First-principles data

* Ti3Rh2AgAu (space group Cmmm), (100) surface: r2SCAN work function 3.89 eV
* Li3NdOTeSe (space group P4/nmm): r2SCAN+rVV10 ΔEf -1.96 eV/atom
* In5Ba2B4N4 (space group P-6m2, No. 187): PBEsol atomic volume 19.1 Å³/atom
* Cu2KPS4 (space group Pmn21, No. 31): r2SCAN magnetization M 0.00 Bohr magnetons per atom